vdW-DF2 predicts that a Ni_Cr center in tetragonal Rb2CrH5 (P4/mmm) (1 in 4) (remark: not the ground state) has a substitution energy of 0.1 eV.

MACE-MPA-0 (machine-learned potential) predicts that La substituting for W in W (Im-3m) (1 in 32) has a substitution energy of 4.2 eV.

r2SCAN gives a Sc_Zr center in orthorhombic lead zirconate (Imma) (1 in 6) a substitution energy of 2.2 eV.

BEEF-vdW gives a Hf_Zr center in orthorhombic ZrTiMo2Si4 (Pmm2) (1 in 4) a substitution energy of 0.0 eV.

r2SCAN gives a Sr_Ca center (14-fold site) in hexagonal Ca5As3 (P63/mcm) (1 in 20) a substitution energy of 0.1 eV.

LDA gives Hg substituting for Cd in stannite Cu2CdSnS4 (I-42m) (1 in 4) (remark: doubtful: it includes the strain energy of another functional's geometry) a substitution energy of 0.7 eV.

PET-MAD-S 1.6 (machine-learned potential) predicts that Cd substituting for Li in Li2BaMg2Si2 (R-3m) (1 in 14) has a substitution energy of 0.4 eV.

PBEsol predicts that an Al_Pd center (site 1 of 4) in keithconnite (Pd20Te7) (1 in 20) has a substitution energy of -0.8 eV.

mBEEF gives a Pt_Rh center in rhombohedral BiRhF6 (R-3) (1 in 4) (remark: doubtful: it includes the strain energy of another functional's geometry) a substitution energy of 2.8 eV.

PBEsol predicts that Ba substituting for La in La2CuO4 (Cmce) (1 in 8) has a substitution energy of 2.3 eV.

LDA predicts that a Cd_Ga center (next to 4 Sb) in triclinic Ga7P2As2Sb3 (P1) (1 in 14) (remark: doubtful: it includes the strain energy of another functional's geometry) has a substitution energy of 0.8 eV.

r2SCAN+SOC gives a C_P center in orthorhombic Ca5SbP2 (Fmmm) (1 in 8) (remark: doubtful: it includes the strain energy of another functional's geometry) a substitution energy of 4.3 eV.

r2SCAN predicts that a Cu_Ni center in cubic Ba2IrNiO6 (Fm-3m) (1 in 4) has a substitution energy of 1.3 eV.

r2SCAN-L gives a Na_Pb center in tetragonal lead diselenide (I4/mcm) (1 in 8) a substitution energy of -0.8 eV.

PET-OMat-S+D3(BJ) (machine-learned potential) predicts that a Se_I center (site 2 of 3) in orthorhombic ordered TiBr0.5I2.5 (Amm2) (1 in 20) has a substitution energy of 0.3 eV.

r2SCAN+SOC predicts that a Sr_Y center in hexagonal YNi2Zn3 (P6/mmm) (1 in 6) has a substitution energy of 1.3 eV.

PBEsol predicts that a Ge_Al center in MoSi2-type Au2Al (1 in 16) has a substitution energy of 1.3 eV.

PET-OMat-S (machine-learned potential) predicts that Cd substituting for In (site 2 of 2) in Zr3In (P63/mmc) (1 in 8) has a substitution energy of 0.7 eV.

PBEsol predicts that a Rh_Cu center in tetragonal SrCu2O2 (I41/amd) (1 in 12) (remark: doubtful: it relaxed to a cell whose proportions differ from the given one's by over 8%) has a substitution energy of 1.7 eV.

MS0 predicts that a Na_Sr center (10-fold site) in palmierite-type strontium orthovanadate (1 in 6) (remark: doubtful: it includes the strain energy of another functional's geometry) has a substitution energy of 5.3 eV.

vdW-DF-C09 gives a Mo_Cd center in rhombohedral cadmium cyanamide (R-3m) (1 in 8) (remark: doubtful: it includes the strain energy of another functional's geometry) a substitution energy of 1.4 eV.

PBEsol predicts that a Co_Ni center in hexagonal Zr5NiSb3 (P63/mcm) (1 in 4) has a substitution energy of 0.4 eV.

HSE06 gives a Co_Zn center in stannite-type Cu2ZnGeTe4 (1 in 4) (remark: doubtful: it includes the strain energy of another functional's geometry) a substitution energy of 0.3 eV.

PET-OMat-S (machine-learned potential) predicts that Bi substituting for Te (site 5 of 6) in Cd3Zn5Te8 (Pmm2) (1 in 16) has a substitution energy of 1.7 eV.